- hexagonal Pt1 Ru2 in No. 189: DFT-HSE06 calculated E_gap 0.0 eV